Simulation summary

L12 PtNi3 in Pm-3m | GGA-PBE (remark: doubtful) | density of states within about 0.2 eV of the Fermi level: 1.622 states/eV per atom | mean Fermi velocity: 2.324 10⁵ m/s